r2SCAN+SOC gives BaTaP2 (R-3m) a ΔH_f of -0.9 eV atom⁻¹. r2SCAN predicts that LaBiO2Cl2 (P4mm) (remark: without LO-TO splitting) has a highest optical phonon frequency at Γ of 471 cm-1.